Calculated properties

We ran r²SCAN on Se3O4 in #152 and found that its net magnetization is 0.00 μB per atom. We ran r2SCAN+rVV10 on KSc3In2Se6 in #63 and found that its net magnetization is 0.00 μB per atom. We ran r2SCAN+U on Ni9Sc2O12 in C2/m (remark: the magnetic order is undecided) and found that its net magnetization is 0.26 μB per atom. We ran r²SCAN on Lu2O2(CO3) in #15 and found that its net magnetization is 0.00 μB per atom. When PtSi2 in P21/c is calculated with r²SCAN, the net magnetization is 0.00 μB per atom. We ran r2SCAN+rVV10 on ordered Ge0.5Si0.5 in #187 and found that its net magnetization is 0.00 μB per atom. When Co23OsPt8 in Amm2 is calculated with r²SCAN, the net magnetization is 1.47 μB per atom. When Ba2LuZrHO5 in #26 is calculated with r²SCAN, the net magnetization is 0.00 μB per atom.